DFT results

According to DFT-HSE06, the Sb(Si) defect in BaUSi2O8 (No. 63) (1/4 substitution) has a calculated gap between filled and empty levels of 1.765 eV, a net spin moment of the cell of 1 μB and a largest spin moment on one atom of 0.337 μB.

At the r²SCAN+rVV10 level, the V(Se)^{0} defect (next to 2 Al, 1 Cu and 1 Sn) in CuAlSnSe4 (No. 74) (28-atom supercell) shows a calculated gap between filled and empty levels of 0.000 eV.